compound	symmetry	method	result
GeAs4O12(001) surface	Pbcn, No. 60	r2SCAN meta-GGA	surface energy 0.58 J/m²
Ga4CdAs4S	R3m, No. 160	r2SCAN meta-GGA	bulk modulus 70 GPa